Calculated properties

At the optB86b-vdW level, Ba1 Te2 Y1 [P4/mmm] (remark: doubtful: it includes the strain energy of another functional's geometry) shows a formation energy from the elements of -1.45 eV/atom.
At the DFT (PBEsol) level, YGaN<sub>2</sub> [P-4m2, #115] shows a formation energy from the elements of -0.91 eV/atom.
According to RPA@r²SCAN, ordered Na<sub>0.5</sub>Li<sub>1.5</sub>SrO<sub>2</sub> [Cm, #8] (remark: doubtful: it includes the strain energy of another functional's geometry) has a formation energy from the elements of -2.27 eV/atom.
At the HSE06 hybrid DFT level, Cs<sub>2</sub>NaInF<sub>6</sub> [Fm-3m, #225] shows a formation energy from the elements of -2.85 eV/atom.
At the DFT (PBEsol) level, TiIrCu [Cmcm] shows a formation energy from the elements of -0.47 eV/atom.
According to DFT-LDA, NaCaSb [F-43m, #216] has a formation energy from the elements of -0.80 eV/atom.
According to r2SCAN meta-GGA, Sc2Se3 [Immm] has a formation energy from the elements of -1.96 eV/atom.
At the PET-OMAD-S (machine-learned potential) level, B2 Cu1 Ti2 [Cmmm] shows a formation energy from the elements of -0.72 eV/atom.